DFT results

We ran PET-OMat-S (machine-learned potential) on CoPtNiSi3 (space group Pmm2) (+1% biaxial strain in the (100) plane) (remark: doubtful: it relaxed to a cell whose proportions differ from the given one's by over 8%) and found that its atomic volume is 14 Å3/atom.

We ran DFT-LDA on Pd$_{2}$Te$_{3}$ (space group R-3m, #166) and found that its atomic volume is 23 Å3/atom.